Calculations on Ru<sub>i</sub> in hexagonal GaN (charge +1, spin 1/2, about Cs symmetry, nucleus: Ga with 4 N at 1.83 to 2.08 Å and 1 Ru at 2.28 Å, 2.28 Å from the atom with the most spin) with HSE (remark: this charge is never the stable one; the isotropic part lacks core polarization) yield an A<sub>iso</sub>(⁶⁹Ga) of -41.3 MHz and a ⁶⁹Ga anisotropic hyperfine parameter b (A∥ = a + 2b) of 0.97 MHz.